Computed values

Task: estimate the transition-state theory on optB88-vdW//r2SCAN+rVV10 result for HfCl4 adsorbed on a full inhibitor layer of imidazole (bound by imidazole → C3H3N2* + ½ H2; 4.4 per nm²), less one molecule per cell, on bare Ru(0001) (1.57 nm² cell) (remark: not checked against measurements; with estimated vibrations).
Answer: Arrhenius Ea for molecular desorption at 250 °C 2.45 eV, base-10 logarithm of the rate constant for desorption of the intact molecule in s⁻¹ at 150 °C -11.6, base-10 logarithm of the rate constant for desorption of the intact molecule in s⁻¹ at 250 °C -6.0 and base-10 logarithm of the rate constant for desorption of the intact molecule in s⁻¹ at 350 °C -2.2

Task: estimate the transition-state theory on optB88-vdW//r2SCAN+rVV10 result for H2O adsorbed on a full inhibitor layer of 3-hexyne (bound by hexyne → C6H9* + ½ H2; 3.4 per nm²) on bare Co(0001) (1.47 nm² cell) (remark: r2SCAN+rVV10 missed its lab check on layers' densities and losses).
Answer: Arrhenius Ea for molecular desorption at 250 °C 0.13 eV, base-10 logarithm of the rate constant for desorption of the intact molecule in s⁻¹ at 150 °C 11.9, base-10 logarithm of the rate constant for desorption of the intact molecule in s⁻¹ at 250 °C 12.3, base-10 logarithm of the rate constant for desorption of the intact molecule in s⁻¹ at 350 °C 12.5 and base-10 logarithm of the rate constant for desorption of the intact molecule in s⁻¹ at 450 °C 12.6

Task: estimate the transition-state theory on optB88-vdW//r2SCAN+rVV10 result for MoCl5 adsorbed on a full inhibitor layer of aniline (bound by aniline + OH* → C6H6N* + H2O; 4.6 per nm²) on hydroxylated m-HfO2(-111) (2.3 terminal OH/nm², 2.3 bridging OH/nm²) (1.31 nm² cell) (remark: not checked against measurements; with estimated vibrations).
Answer: Arrhenius Ea for molecular desorption at 400 °C 0.60 eV, base-10 logarithm of the rate constant for desorption of the intact molecule in s⁻¹ at 250 °C 10.7, base-10 logarithm of the rate constant for desorption of the intact molecule in s⁻¹ at 400 °C 12.0 and base-10 logarithm of the rate constant for desorption of the intact molecule in s⁻¹ at 550 °C 12.8

Task: estimate the transition-state theory on rev-vdW-DF2//r2SCAN+rVV10 result for (cyclopentadienyl)tris(dimethylamido)zirconium adsorbed on clean (100)-oriented TiN surface (1.16 nm² cell) (remark: not checked against measurements; crowded by its periodic images).
Answer: Arrhenius Ea for molecular desorption at 250 °C 1.82 eV, base-10 logarithm of the rate constant for desorption of the intact molecule in s⁻¹ at 150 °C 1.7, base-10 logarithm of the rate constant for desorption of the intact molecule in s⁻¹ at 250 °C 5.8, base-10 logarithm of the rate constant for desorption of the intact molecule in s⁻¹ at 350 °C 8.6 and base-10 logarithm of the rate constant for desorption of the intact molecule in s⁻¹ at 450 °C 10.6

Q: What does transition-state theory on optB88-vdW//r2SCAN+rVV10 give for (2,4-dimethylpentadienyl)(ethylcyclopentadienyl)ruthenium adsorbed on a full inhibitor layer of acetic acid (bound by AcOH → C2H3O2* + ½ H2; 6.7 per nm²), less one molecule per cell, on clean Cu(111) surface (1.48 nm² cell) (remark: not checked against measurements; with estimated vibrations)?
A: The Arrhenius Ea for molecular desorption at 250 °C is 0.79 eV, the base-10 logarithm of the rate constant for desorption of the intact molecule in s⁻¹ at 150 °C is 9.5, the base-10 logarithm of the rate constant for desorption of the intact molecule in s⁻¹ at 250 °C is 11.3 and the base-10 logarithm of the rate constant for desorption of the intact molecule in s⁻¹ at 350 °C is 12.5.

Q: What does transition-state theory on ωB97M-V//r2SCAN+rVV10 give for HfCl4 adsorbed on a full inhibitor layer of (3-aminopropyl)triethoxysilane (bound by APTES → SiC9H22NO3* + H*; 1.7 per nm²), less one molecule per cell, on amorphous Si3N4 with surface densities of 4.3 NH2 and 4.3 NH per nm² (1.16 nm² cell) (remark: not checked against measurements; one patch of a glass that a learned potential made; the slab has a lower form; with estimated vibrations)?
A: The Arrhenius Ea for molecular desorption at 250 °C is 2.60 eV, the base-10 logarithm of the rate constant for desorption of the intact molecule in s⁻¹ at 150 °C is -12.2, the base-10 logarithm of the rate constant for desorption of the intact molecule in s⁻¹ at 250 °C is -6.2 and the base-10 logarithm of the rate constant for desorption of the intact molecule in s⁻¹ at 350 °C is -2.2.

Task: estimate the transition-state theory on ωB97M-V//r2SCAN+rVV10 result for HCl adsorbed on a full inhibitor layer of acetic acid (bound by AcOH + OH* → C2H3O2* + H2O; 0.7 per nm²) on methylated a-SiO2 representing SiOCH, with surface densities of 2.8 nm⁻² for Si-CH3 and 1.4 nm⁻² for OH (1.45 nm² cell) (remark: r2SCAN+rVV10 missed its lab check on layers' densities and losses; one patch of a glass that a learned potential made; the slab may have a lower form).
Answer: Arrhenius Ea for molecular desorption at 250 °C 0.28 eV, base-10 logarithm of the rate constant for desorption of the intact molecule in s⁻¹ at 150 °C 11.3, base-10 logarithm of the rate constant for desorption of the intact molecule in s⁻¹ at 250 °C 12.0, base-10 logarithm of the rate constant for desorption of the intact molecule in s⁻¹ at 350 °C 12.4 and base-10 logarithm of the rate constant for desorption of the intact molecule in s⁻¹ at 450 °C 12.7

Task: estimate the transition-state theory on optB88-vdW//r2SCAN+rVV10 result for MoCl5 adsorbed on a full inhibitor layer of 1-octanethiol (bound by OctSH → C8H17S* + ½ H2; 6.1 per nm²) on clean W(110) surface (1.48 nm² cell) (remark: not checked against measurements; the adsorbed precursor is ionized, so this holds only at about one per cell; with estimated vibrations).
Answer: Arrhenius Ea for molecular desorption at 400 °C 0.79 eV, base-10 logarithm of the rate constant for desorption of the intact molecule in s⁻¹ at 250 °C 9.2, base-10 logarithm of the rate constant for desorption of the intact molecule in s⁻¹ at 400 °C 10.9 and base-10 logarithm of the rate constant for desorption of the intact molecule in s⁻¹ at 550 °C 12.0

Q: What does transition-state theory on r2SCAN+rVV10 give for HfCl4 adsorbed on Si0.5Ge0.5(100) with OH on each dimer's Si and H on its Ge, on alternate sides of the row (1.22 nm² cell) (remark: not checked against measurements; one random arrangement of the alloy)?
A: The Arrhenius Ea for molecular desorption at 250 °C is 1.10 eV, the log10 of the prefactor of molecular desorption in s⁻¹ at 250 °C is 17.1, the base-10 logarithm of the rate constant for desorption of the intact molecule in s⁻¹ at 150 °C is 4.0, the base-10 logarithm of the rate constant for desorption of the intact molecule in s⁻¹ at 250 °C is 6.5, the base-10 logarithm of the rate constant for desorption of the intact molecule in s⁻¹ at 350 °C is 8.2 and the base-10 logarithm of the rate constant for desorption of the intact molecule in s⁻¹ at 450 °C is 9.4.

Q: What does transition-state theory on optB88-vdW//r2SCAN+rVV10 give for MoO2Cl2 adsorbed on a full inhibitor layer of butylsilane (bound by SiH3(nBu) + H* → SiC4H11* + H2; 2.7 per nm²), less one molecule per cell, on amorphous Al2O3 surface with an OH density of 7.2 nm⁻² (1.11 nm² cell) (remark: not checked against measurements; one patch of a glass that a learned potential made; the slab has a lower form; with estimated vibrations)?
A: The Arrhenius Ea for molecular desorption at 400 °C is 0.72 eV, the base-10 logarithm of the rate constant for desorption of the intact molecule in s⁻¹ at 250 °C is 11.3 and the base-10 logarithm of the rate constant for desorption of the intact molecule in s⁻¹ at 400 °C is 12.8.

Q: What does transition-state theory on HSE06-D3(BJ)//r2SCAN+rVV10 give for MoO2Cl2 adsorbed on a full inhibitor layer of butanethiol (bound by BuSH + OH* → C4H9S* + H2O; 3.0 per nm²) on hydroxylated ZrO2(-111) in the monoclinic phase, with 4.5 bridging OH/nm² (1.33 nm² cell) (remark: not checked against measurements; with estimated vibrations)?
A: The Arrhenius Ea for molecular desorption at 400 °C is 2.26 eV, the base-10 logarithm of the rate constant for desorption of the intact molecule in s⁻¹ at 250 °C is -3.2, the base-10 logarithm of the rate constant for desorption of the intact molecule in s⁻¹ at 400 °C is 1.7 and the base-10 logarithm of the rate constant for desorption of the intact molecule in s⁻¹ at 550 °C is 4.8.

Q: What does transition-state theory on optB88-vdW//r2SCAN+rVV10 give for H2 adsorbed on Si(100)-(2×1), with one H on each dimer atom, carrying the product of Mo(MeCp)(CO)2(NO) → Mo(MeCp)(CO)(NO)* + CO (1.18 nm² cell) (remark: not checked against measurements)?
A: The Arrhenius Ea for molecular desorption at 250 °C is 0.01 eV, the base-10 logarithm of the rate constant for desorption of the intact molecule in s⁻¹ at 150 °C is 11.8, the base-10 logarithm of the rate constant for desorption of the intact molecule in s⁻¹ at 250 °C is 11.8, the base-10 logarithm of the rate constant for desorption of the intact molecule in s⁻¹ at 350 °C is 11.8 and the base-10 logarithm of the rate constant for desorption of the intact molecule in s⁻¹ at 450 °C is 11.8.

Q: What does transition-state theory on rev-vdW-DF2//r2SCAN+rVV10 give for AlCl3 adsorbed on clean Mo(110) surface (1.12 nm² cell) (remark: this method missed its lab check on desorption)?
A: The Arrhenius Ea for molecular desorption at 250 °C is 2.57 eV, the base-10 logarithm of the rate constant for desorption of the intact molecule in s⁻¹ at 150 °C is -14.3, the base-10 logarithm of the rate constant for desorption of the intact molecule in s⁻¹ at 250 °C is -8.4, the base-10 logarithm of the rate constant for desorption of the intact molecule in s⁻¹ at 350 °C is -4.5 and the base-10 logarithm of the rate constant for desorption of the intact molecule in s⁻¹ at 450 °C is -1.7.

Task: estimate the transition-state theory on HSE06-D3(BJ)//r2SCAN+rVV10 result for H2O adsorbed on a full inhibitor layer of 3-hexyne (bound by hexyne + H* → C6H11*; 2.8 per nm²) on wurtzite CoO(0001) with 5.7 bridging OH per nm² (a model of cobalt's native oxide) (1.40 nm² cell) (remark: r2SCAN+rVV10 missed its lab check on layers' densities and losses; includes a rearrangement of the surface).
Answer: Arrhenius Ea for molecular desorption at 250 °C 0.71 eV, base-10 logarithm of the rate constant for desorption of the intact molecule in s⁻¹ at 150 °C 8.7, base-10 logarithm of the rate constant for desorption of the intact molecule in s⁻¹ at 250 °C 10.3, base-10 logarithm of the rate constant for desorption of the intact molecule in s⁻¹ at 350 °C 11.4 and base-10 logarithm of the rate constant for desorption of the intact molecule in s⁻¹ at 450 °C 12.2

Q: What does transition-state theory on optB88-vdW//r2SCAN+rVV10 give for MoCl5 adsorbed on a full inhibitor layer of aniline (bound by aniline → C6H6N* + ½ H2; 3.0 per nm²), less one molecule per cell, on clean Rh(111) surface (0.99 nm² cell) (remark: not checked against measurements; its electronic state is in doubt; r2SCAN+rVV10's magnetism here may be an artefact; with estimated vibrations)?
A: The Arrhenius Ea for molecular desorption at 400 °C is 2.58 eV, the base-10 logarithm of the rate constant for desorption of the intact molecule in s⁻¹ at 250 °C is -6.5, the base-10 logarithm of the rate constant for desorption of the intact molecule in s⁻¹ at 400 °C is -0.9 and the base-10 logarithm of the rate constant for desorption of the intact molecule in s⁻¹ at 550 °C is 2.6.

Task: estimate the transition-state theory on HSE06-D3(BJ)//r2SCAN+rVV10 result for MoCl5 adsorbed on hydroxylated rutile SnO2(110), with 4.7 terminal OH and 4.7 bridging OH per nm² (1.29 nm² cell) (remark: not checked against measurements; includes a surface proton's move; sensitive to the slab's thickness).
Answer: Arrhenius Ea for molecular desorption at 250 °C 2.23 eV, base-10 logarithm of the rate constant for desorption of the intact molecule in s⁻¹ at 150 °C -8.7, base-10 logarithm of the rate constant for desorption of the intact molecule in s⁻¹ at 250 °C -3.6, base-10 logarithm of the rate constant for desorption of the intact molecule in s⁻¹ at 350 °C -0.1 and base-10 logarithm of the rate constant for desorption of the intact molecule in s⁻¹ at 450 °C 2.4

Q: What does transition-state theory on ωB97M-V//r2SCAN+rVV10 give for (1,3-cyclohexadiene)(p-cymene)ruthenium adsorbed on amorphous Ta2O5 with 4.7 OH per nm² (1.27 nm² cell) (remark: not checked against measurements; one patch of a glass that a learned potential made; the slab has a lower form)?
A: The Arrhenius Ea for molecular desorption at 250 °C is 1.51 eV, the base-10 logarithm of the rate constant for desorption of the intact molecule in s⁻¹ at 150 °C is 1.1, the base-10 logarithm of the rate constant for desorption of the intact molecule in s⁻¹ at 250 °C is 4.6, the base-10 logarithm of the rate constant for desorption of the intact molecule in s⁻¹ at 350 °C is 6.9 and the base-10 logarithm of the rate constant for desorption of the intact molecule in s⁻¹ at 450 °C is 8.6.

Q: What does transition-state theory on rev-vdW-DF2//r2SCAN+rVV10 give for HfCl4 adsorbed on a full inhibitor layer of aniline (bound by aniline → C6H6N* + H*; 1.7 per nm²), less one molecule per cell, on clean (110)-oriented RuO2 surface (1.18 nm² cell) (remark: not checked against measurements; its electronic state is in doubt; r2SCAN+rVV10's magnetism here may be an artefact; with estimated vibrations)?
A: The Arrhenius Ea for molecular desorption at 250 °C is 3.13 eV, the base-10 logarithm of the rate constant for desorption of the intact molecule in s⁻¹ at 150 °C is -19.0, the base-10 logarithm of the rate constant for desorption of the intact molecule in s⁻¹ at 250 °C is -11.9 and the base-10 logarithm of the rate constant for desorption of the intact molecule in s⁻¹ at 350 °C is -7.1.

Q: What does transition-state theory on HSE06-D3(BJ)//r2SCAN+rVV10 give for tetrakis(ethylmethylamido)hafnium adsorbed on amorphous InGaZnO4 surface with an OH density of 6.9 nm⁻² (2.33 nm² cell) (remark: not checked against measurements; includes a rearrangement of the surface; one patch of a glass that a learned potential made; the adsorbed molecule has a nearly broken bond; the slab has a lower form)?
A: The Arrhenius Ea for molecular desorption at 250 °C is 2.42 eV, the base-10 logarithm of the rate constant for desorption of the intact molecule in s⁻¹ at 150 °C is -6.5, the base-10 logarithm of the rate constant for desorption of the intact molecule in s⁻¹ at 250 °C is -1.0, the base-10 logarithm of the rate constant for desorption of the intact molecule in s⁻¹ at 350 °C is 2.7 and the base-10 logarithm of the rate constant for desorption of the intact molecule in s⁻¹ at 450 °C is 5.4.